DFT results

1. Si dangling bond bonded to three C atoms near the interface between nitrided SiO₂ and the polar faces of 4H-SiC, 0.7 Å into the 4H-SiC from interface 1, the Si face, (0001), of 4H-SiC against nitrided SiO2, total charge 0, reaction: Si-H + HCl → Si-Cl + H2: HISS (remark: one path at one site in one model; the products have a lower arrangement; not checked against measurements) EFS relative to isolated neutral passivated site + HCl(g) 1.45 eV